Simulation summary

HSE06 hybrid DFT run on La6In2NO [Fm-3m], neutral La vacancy, 40-atom cell, from the pure elements (remark: doubtful: it includes the strain energy of another functional's geometry) finished: defect formation enthalpy ΔH_f = 2.15 eV